tetragonal LaZrRh₂ [P4/mmm, no. 123] by DFT (r2SCAN) -> Rh 4d orbital occupancy per atom 8.3, band center ε_4d − EF of occupied Rh states -2.71 eV
orthorhombic V₃MoRh₄ [Pmma, no. 51] by DFT (r2SCAN) -> net magnetization 0.00 μB/atom